Calculations on tetragonal Cu5FBr4 (I4/mmm) with GFN1-xTB (tight binding) yield an elastic constant C33 of 112.8 GPa, an elastic constant C44 of 1.98 GPa and a Poisson's ratio (Hill average) of 0.441.